* orthorhombic Sc(SeH)S (Cmc21, #36): HSE06+D3 calculated least direct gap 2.35 eV, density 3.16 g/cm³, energy above competing phases 64 meV/atom
* InGaTeO6 (P312): HSE06 calculated least direct gap 3.61 eV, density 6.61 g/cm³, energy above competing phases 15 meV/atom